Computed values

crystal, functional, h_Nb above the clean-surface top atomic plane [angstrom], shift of Nb from its lattice site [angstrom], shortest Nb–W distance [angstrom], q_Bader(Nb) [e], maximum relaxation distance of any host atom [angstrom]
W(110) with one top-layer W atom replaced by Nb, rev-vdW-DF2, 0.15, 0.15, 2.78, 0.56, 0.03